Calculated properties

[hybrid DFT (HSE06)] trigonal Tl2SnSb2S6 [P-3, No. 147]: calculated energy band gap = 1.74 eV
[optB86b-vdW] PbGe2Br3Cl3 [P1]: calculated energy band gap = 2.51 eV
[hybrid DFT (HSE06)] orthorhombic PbBeF4 [Pnma, No. 62]: calculated energy band gap = 6.66 eV
[DFT (r2SCAN)] rhombohedral Rb4BrF3 [R-3m, No. 166]: calculated energy band gap = 4.35 eV
[DFT (r2SCAN)] hexagonal Ba7NiAl6Si7 [P-6m2, No. 187]: calculated energy band gap = 0.00 eV
[hybrid DFT (HSE06)] Rb2Sn2O3 [R-3m]: calculated energy band gap = 1.66 eV
[hybrid DFT (HSE06)] trigonal BaInGeH [P3m1, No. 156]: calculated energy band gap = 0.86 eV
[hybrid DFT (HSE06)] hexagonal RbK2Bi [P6_3/mmc, No. 194]: calculated energy band gap = 0.38 eV
[HSE06+D3] AgHg4Te4I [Cm]: calculated energy band gap = 0.77 eV
[DFT (r2SCAN)] orthorhombic NaLuF4 [Cmc2_1, No. 36]: calculated energy band gap = 5.95 eV
[hybrid DFT (HSE06)] NaCaYF6 [P3]: calculated energy band gap = 9.96 eV
[hybrid DFT (HSE06)] rhombohedral TlCN [R3m, No. 160]: calculated energy band gap = 3.37 eV